First-principles data

formula & symmetry & case & theory & remark & surface energy σ [J m⁻²] \\
\hline
MgIn2SiP4 & I-42m & (102) surface & r2SCAN & - & 0.8 \\
TiOsP (11$\bar{2}$1) surface & P$\bar{6}$2m & - & r2SCAN+rVV10 & - & 2.0 \\
trifluoramine oxide (100) surface & P2$_{1}$/c & - & r2SCAN+rVV10 & - & 0.1 \\
Hf$_{2}$AuC (10$\bar{1}$0) surface & P6$_{3}$/mmc & - & r2SCAN & - & 1.7 \\
SmHgW$_{2}$O$_{8}$ (01$\bar{1}$) surface & P$\bar{1}$ & - & r2SCAN+rVV10 & - & 0.6 \\
NaAuS (100) surface & Ccc2 & - & PBEsol & may be polar & 0.5 \\
Rb4O & I4/mmm & (102) surface & r2SCAN+rVV10 & - & 0.2 \\
K5InSe4 & P21/m & (023) surface & r2SCAN+rVV10 & may be polar & 0.3 \\
Ac2O3 & C2/m & (100) surface & PBEsol & - & 0.8 \\
beryllium sulfide (21$\bar{3}$0) surface & P6$_{3}$/mmc & - & r2SCAN & perhaps lowered by a distortion & 0.1 \\
ScIn(BO$_{3}$)$_{2}$ (01$\bar{1}$2) surface & R$\bar{3}$ & - & r2SCAN & - & 1.1 \\
GdReCo & Imma & (101) surface & r2SCAN & - & 1.6 \\
FeGeSi & Cmce & (311) surface, no spin & r2SCAN & - & 1.6 \\
Cs4GaAlBi4 & P21/m & (120) surface & r2SCAN & - & 0.3 \\
La$_{2}$YC$_{2}$ (0001) surface & P$\bar{3}$m1 & - & r2SCAN & - & 0.4 \\
LiAlSi5 & Cmc21 & (110) surface & r2SCAN & - & 0.9 \\